Calculated properties

## SrAg5 [P6/mmm], neutral Sr vacancy, Sr-rich
r²SCAN results
unrelaxed formation energy E_f: 2.67 eV
net moment change: 0.0 μ_B

## ε-molybdic oxide, oxygen self-interstitial, μi fixed by the host's decomposition phases
r2SCAN+rVV10 with HSE06 band edges results
formation energy (charge +2, Fermi level at VBM): 0.43 eV
formation energy (charge +1, Fermi level at VBM): 0.42 eV
formation energy (charge 0, Fermi level at VBM): 2.17 eV
formation energy (charge -1, Fermi level at VBM): 5.68 eV
formation energy (charge -2, Fermi level at VBM): 7.87 eV

## 2H delafossite copper(I) aluminate, oxygen vacancy
HSE results
remark: further charges may be stable
charge-state transition level (+2/+1) referenced to the VBM: 0.29 eV
charge-state transition level (+2/+1) under the CBM: 3.20 eV
charge-state transition level (+1/0) referenced to the VBM: 0.96 eV
charge-state transition level (+1/0) under the CBM: 2.54 eV

## MgCuAs [P4/nmm], As vacancy
HSE results
remark: further charges may be stable
charge-state transition level (+1/0) referenced to the VBM: 0.22 eV
charge-state transition level (+1/0) under the CBM: 0.01 eV

## olivine magnesium orthogermanate, magnesium vacancy, site 4a: 0 0 0
r2SCAN with HSE06 band edges results
charge-state transition level (-1/-2) referenced to the VBM: 2.63 eV
charge-state transition level (-1/-2) under the CBM: 2.85 eV

## Cd3SeS2 [Fdd2], In on Cd's site, site 16b at 0.01 0.08 0.5, in the growth that favours it most
r2SCAN+rVV10 with HSE06 band edges results
formation energy (charge +1, Fermi level at VBM): -1.50 eV
formation energy (charge 0, Fermi level at VBM): 0.37 eV

## IrRu7O16(011) [Immm, no. 71], terminated by O over RuO2, O, Ru, O, RuO2, O, Ru, O and IrO2
r²SCAN results
electron work function: 5.7 eV

## GdTa0.75Nb0.25O4 [C2/c, no. 15], chemically disordered alloy
r²SCAN results
mean atomic volume: 13 Å^3/atom

## SnHf(100) [P2_13, no. 198], terminated by SnHf over SnHf
r²SCAN results
surface energy γ: 1.2 J/m^2

## zircon-type YAsO4 [I41/amd], As vacancy
r2SCAN with HSE06 band edges results
remark: further charges may be stable
charge-state transition level (-3/-4) referenced to the VBM: 4.31 eV
charge-state transition level (-3/-4) under the CBM: 1.80 eV
charge-state transition level (-4/-5) referenced to the VBM: 4.36 eV
charge-state transition level (-4/-5) under the CBM: 1.75 eV

## Co5Pt7 [Cm], (31-3) surface, ending in Co5Pt7 over Co5Pt7
r²SCAN results
electron work function: 5.2 eV

## W2Ca2N5 [C2/m, no. 12], dilute Mo dopant
r²SCAN results
remark: it replaces W
solution energy E_sol at solute saturation: 0.11 eV
misfit volume ΔV: -0.2 Å³ per solute atom

## Bi3Th5(0001) [P6_3/mcm, no. 193], terminated by 2 Th over Th3Bi3 and, on the other side, terminated by Th3Bi3 over 2 Th
r2SCAN+rVV10 results
average surface energy: 1.10 J/m^2
directionally averaged mean tensile surface stress f: 1.2 N/m

## Sn2Al2Ca2O9 [Pbcn, no. 60], tin-on-aluminum antisite
r2SCAN with HSE06 band edges results
remark: further charges may be stable
unpaired-electron count n_unp at a net charge of +1: 0.00
unpaired-electron count n_unp at a net charge of 0: 1

## 2H-molybdenum diselenide, selenium self-interstitial, at the defect's most favorable μ limit
r2SCAN+rVV10 with HSE06 band edges results
remark: further charges may be stable
formation energy (charge 0, Fermi level at VBM): 3.63 eV
formation energy (charge -1, Fermi level at VBM): 5.09 eV
formation energy (charge -2, Fermi level at VBM): 6.23 eV

## beta-pearl ash [C2/c, no. 15], potassium-site calcium, site 4a: 0 0 0
r2SCAN with HSE06 band edges results
remark: further charges may be stable
unpaired-electron count n_unp at a net charge of +1: 0.00
unpaired-electron count n_unp at a net charge of 0: 1